Computed values

Crystal; Space group; Case; Functional; Remark; Result
MgAu4Zn2Al; R-3m, rhombohedral; -; r²SCAN+rVV10; -; average DOS within approximately ±0.4 eV of the Fermi level 0.242 states/eV per atom
ScTi3Fe8; R3m, rhombohedral; molybdenum-for-iron substitution (Mo_Fe) (site 1 of 4), 1/24 substitution; r2SCAN meta-GGA; doubtful; "average DOS within approximately ±0.4 eV of the Fermi level 0.600 states/eV per atom; spin polarisation of the electronic states near the Fermi level -5.88 %; total magnetization of the cell 38.86 μ_B; largest local magnetic moment (spin contribution) 2.588 μ_B"
Pt3NiAl5; P3m1; Fe substituting for Al (site 4 of 5), 1 in 20; DFT (PBEsol); -; "average DOS within approximately ±0.4 eV of the Fermi level 0.566 states/eV per atom; spin polarisation of the electronic states near the Fermi level -3.87 %; total magnetization of the cell 2.993 μ_B; largest local magnetic moment (spin contribution) 2.954 μ_B"
PdSnF6; P-31c, trigonal; bismuth-for-palladium substitution (Bi_Pd), x_Bi = 16.7%; DFT (PBEsol); doubtful: the average over energy may be far from the value at the Fermi level itself, and can even change the other way; average DOS within approximately ±0.4 eV of the Fermi level 0.496 states/eV per atom